1. ordered PtGa<sub>1.75</sub>Al<sub>0.25</sub> (Amm2): PBEsol energy of formation -0.6 eV/atom
2. TaNb3Bi4 (Pmm2), at 6 GPa: MS2 volume 21 Å³/atom
3. Al<sub>5</sub>Ti<sub>3</sub> (Pmmm), -1.5% isotropic strain within the (001) plane: r2SCAN lattice constant a 3.843 Å, lattice constant b 3.960 Å, lattice constant c 8.152 Å, density 3.729 g/cm³, mean distance to the nearest neighbour 2.740 Å, shortest distance from Ti to its first shell of neighbours 2.711 Å
4. In3Se2S (Cm): SevenNet-0+D3(BJ) (machine-learned potential) lowest optical phonon at the zone centre (negative if imaginary) 28.65 cm⁻¹
5. N<sub>3</sub>NbTa<sub>2</sub> (R32), +0.8% isotropic strain within the (10-10) plane: SevenNet-l3i5 (machine-learned potential) energy relative to the unstrained cell 3.071 meV/atom, mean in-plane stress, positive in tension 5.566 GPa
6. Cu<sub>4</sub>S<sub>4</sub>Ti (I-42m), -3% isotropic strain within the (001) plane: PBEsol mean electron mass 0.77 m_e
7. bismuth telluride, two-dimensional structure: r2SCAN electron affinity 4.4 eV
8. Nb2TaGeO8 (Pmm2), at 4 GPa: PET-MAD-S 1.6 (machine-learned potential) volume 11 Å³/atom
9. hafnium trisulfide, two-dimensional structure, constrained to the TiS<sub>3</sub> lattice: LDA electron affinity 5.3 eV
10. Mg<sub>2</sub>Ni (Fm-3m): PBE density of states within about 0.2 eV of the Fermi level 0.398 states/eV per atom, mean Fermi velocity 7.556 10⁵ m/s, energy relative to the P6222 structure 216.6 meV/atom
11. TiNbCN (P4/mmm), on the lattice of HfNbCN: rSCAN density of states within about 0.2 eV of the Fermi level 0.416 states/eV per atom, mean Fermi velocity 6.839 10⁵ m/s
12. AsBrCdSr (Pmm2): PBEsol (remark: doubtful) shear modulus (Hill average) 8.20 GPa, Young's modulus (Hill average) 21.59 GPa, Poisson's ratio (Hill average) 0.317, longitudinal speed of sound in a polycrystal 2.486 km/s, transverse speed of sound in a polycrystal 1.287 km/s, elastic Debye temperature 138.4 K